DFT results

According to DFT-LDA, a substitutional calcium impurity at the sodium site (CaNa) in MgNa$_{2}$H$_{4}$Se$_{2}$O$_{10}$ [P$\bar{1}$, no. 2] (1 in 4) has a net spin moment of the cell of 1 μB and a largest spin moment on one atom of 0.372 μB. According to r²SCAN, a substitutional iridium impurity at the silicon site (IrSi) (site 5 of 5) in silicon carbide [P3m1, no. 156] (1 in 20) (remark: doubtful: the moment doesn't fit the electron count, so bands are partly filled on this k-mesh) has a net spin moment of the cell of 0.501 μB and a largest spin moment on one atom of 0.214 μB. At the r²SCAN level, In substituting for Hf in MgSc2HfO6 [R3] (1 in 4) shows a net spin moment of the cell of 1 μB and a largest spin moment on one atom of 0.132 μB. According to r²SCAN, Rb substituting for Ba (site 1 of 2) in Ba4GaTaO8 [Cmmm] (25% Rb) has a net spin moment of the cell of 1 μB and a largest spin moment on one atom of 0.524 μB. According to PBEsol+U, Sb substituting for Mn in MnO2 [Fd-3m] (1 in 8) (remark: not the ground state) has a net spin moment of the cell of 22 μB and a largest spin moment on one atom of 3.317 μB. At the r²SCAN level, a substitutional copper impurity at the platinum site (CuPt) in cesium hexafluoroplatinate(IV) [Fm$\bar{3}$m, no. 225] (1 in 4) (remark: doubtful: the moment doesn't fit the electron count, so bands are partly filled on this k-mesh) shows a net spin moment of the cell of 1.548 μB and a largest spin moment on one atom of 0.896 μB. At the r²SCAN+D3(BJ)-ATM level, a substitutional rhenium impurity at the zinc site (ReZn) in ilmenite-type zinc metastannate [R$\bar{3}$, no. 148] (1 in 8) shows a net spin moment of the cell of 3 μB. At the GGA-PBEsol level, a substitutional silicon impurity at the phosphorus site (SiP) (site 2 of 2) in Cu$_{3}$P$_{2}$O$_{8}$ [R3, no. 146] (1 in 4) (remark: not the ground state) shows a net spin moment of the cell of 5 μB and a largest spin moment on one atom of 0.568 μB. At the r²SCAN+D3(BJ) level, neutral lithium on the yttrium site (LiY) in YLiS$_{2}$ [I4$_{1}$/amd, no. 141] (32-atom cell) (remark: doubtful: the moment doesn't fit the electron count, so bands are partly filled on this k-mesh) shows a net spin moment of the cell of 1.557 μB and a largest spin moment on one atom of 0.133 μB. According to BEEF-vdW, a substitutional palladium impurity at the lithium site (PdLi) in h-lithium manganese borate (1 in 6) (remark: not the ground state) has a net spin moment of the cell of 29 μB and a largest spin moment on one atom of 4.491 μB. At the rev-vdW-DF2+U level, a substitutional radium impurity at the lanthanum site (RaLa) in FeLa$_{2}$LiO$_{6}$ [R$\bar{3}$, no. 148] (1 in 8) (remark: not the ground state; doubtful: the moment doesn't fit the electron count, so bands are partly filled on this k-mesh) shows a net spin moment of the cell of 12.43 μB and a largest spin moment on one atom of 2.982 μB. According to PBEsol+D3, a substitutional arsenic impurity at the oxygen site (AsO) in AlBaBO$_{3}$F$_{2}$ [P$\bar{6}$2c, no. 190] (1 in 18) has a net spin moment of the cell of 1 μB and a largest spin moment on one atom of 0.619 μB. At the r²SCAN level, a substitutional platinum impurity at the nickel site (PtNi) (site 2 of 2) in alpha-nickel molybdate [C2/m, no. 12] (1 in 4) shows a net spin moment of the cell of 6 μB and a largest spin moment on one atom of 1.661 μB. According to GGA-PBEsol, a substitutional arsenic impurity at the oxygen site (AsO) (site 6 of 8) in TiLaNO$_{2}$ [P1, no. 1] (12.5% As) (remark: doubtful) has a net spin moment of the cell of 0.117 μB and a largest spin moment on one atom of 0.042 μB. According to r²SCAN+D3(BJ), a substitutional strontium impurity at the potassium site (SrK) (6-fold site) in NaK$_{2}$BP$_{2}$ [C2/m, no. 12] (1 in 12) has a net spin moment of the cell of 1 μB and a largest spin moment on one atom of 0.049 μB. According to GGA-PBEsol, the neutral hydrogen interstitial (H$_{\mathrm{i}}$) in AgCs$_{2}$Cl$_{3}$ [Pnma, no. 62] (48-atom cell) has a net spin moment of the cell of 1 μB and a largest spin moment on one atom of 0.214 μB. At the r²SCAN level, Si substituting for Al (next to 1 As and 3 P) in In2Al2P3As [P3m1] (1 in 8) (remark: doubtful: the moment doesn't fit the electron count, so bands are partly filled on this k-mesh) shows a net spin moment of the cell of 0.556 μB and a largest spin moment on one atom of 0.115 μB. At the mBEEF level, a substitutional niobium impurity at the tellurium site (NbTe) in tellurium trioxide [P6$_{3}$22, no. 182] (1 in 12) shows a net spin moment of the cell of 0.998 μB and a largest spin moment on one atom of 0.092 μB. At the HSE level, a substitutional barium impurity at the cesium site (BaCs) in GdCsS$_{2}$ [R$\bar{3}$m, no. 166] (1 in 7) (remark: doubtful) shows a net spin moment of the cell of 49.25 μB and a largest spin moment on one atom of 6.876 μB. According to MS0, Pb substituting for Bi in MgBi2O6 [P42/mnm] (6.25% Pb) (remark: doubtful: the moment doesn't fit the electron count, so bands are partly filled on this k-mesh) has a net spin moment of the cell of 0.747 μB and a largest spin moment on one atom of 0.075 μB. According to GGA-PBEsol, Re substituting for Sn in chalcopyrite CdSnP2 [I-42d] (1 in 10) has a net spin moment of the cell of 1 μB and a largest spin moment on one atom of 0.358 μB. At the r²SCAN+rVV10 level, a substitutional sodium impurity at the calcium site (NaCa) in Sn$_{2}$CaSrO$_{6}$ [Pmn2$_{1}$, no. 31] (1 in 4) (remark: doubtful) shows a net spin moment of the cell of 0.197 μB and a largest spin moment on one atom of 0.019 μB. At the GGA-PBEsol level, a substitutional barium impurity at the tantalum site (BaTa) in M-type yttrium tantalate (1 in 4) shows a net spin moment of the cell of 3 μB and a largest spin moment on one atom of 0.499 μB. At the r²SCAN level, a substitutional nitrogen impurity at the oxygen site (NO) (next to 2 Bi and 1 In) in BiInO$_{4}$ [P2/c, no. 13] (1 in 16) shows a net spin moment of the cell of 1 μB and a largest spin moment on one atom of 0.842 μB. At the SCAN+rVV10 level, a neutral thallium monovacancy (VTl) in TaTlFr$_{2}$O$_{4}$ [Imm2, no. 44] (32-atom cell) shows a net spin moment of the cell of 1 μB and a largest spin moment on one atom of 0.308 μB. According to r²SCAN, a neutral titanium monovacancy (VTi) in lutetium titanate [C2/m, no. 12] (33-atom cell) has a net spin moment of the cell of 4 μB and a largest spin moment on one atom of 0.809 μB. According to Hartree-Fock, a neutral Ge vacancy (site 3 of 7) in SiGe [P1] (28-atom cell) (remark: doubtful: the run may have ended in a false, metastable or unconverged electronic or spin state) has a net spin moment of the cell of 0.500 μB and a largest spin moment on one atom of 0.232 μB. At the r²SCANh level, cobalt at a substitutional site (CoC) (site 1 of 2) in graphite (carbon) [P6$_{3}$/mmc, no. 194] (3.57% Co) (remark: doubtful) shows a net spin moment of the cell of 0.500 μB and a largest spin moment on one atom of 0.107 μB. At the r²SCAN+rVV10 level, a substitutional copper impurity at the zinc site (CuZn) (site 3 of 4) in Zn$_{4}$Cd$_{4}$S$_{7}$Se [P3m1, no. 156] (1 in 12) (remark: doubtful: the moment doesn't fit the electron count, so bands are partly filled on this k-mesh) shows a net spin moment of the cell of 0.757 μB and a largest spin moment on one atom of 0.354 μB. At the GGA-PBEsol level, a substitutional iron impurity at the hafnium site (FeHf) in cotunnite hafnium oxide (1 in 8) shows a net spin moment of the cell of 4 μB and a largest spin moment on one atom of 2.818 μB. At the PBEsol+SOC level, a substitutional iron impurity at the gallium site (FeGa) in SC16 gallium arsenide [Pa$\bar{3}$, no. 205] (1 in 16) (remark: doubtful: the moment doesn't fit the electron count, so bands are partly filled on this k-mesh) shows a net spin moment of the cell of 3.952 μB, a largest spin moment on one atom of 3.046 μB and a largest orbital moment on one atom, in size of 0.178 μB. According to MVS, neutral hafnium on the manganese site (HfMn) in HfIn$_{2}$MnO$_{6}$ [R3, no. 146] (40-atom cell) has a net spin moment of the cell of 15 μB and a largest spin moment on one atom of 4.530 μB.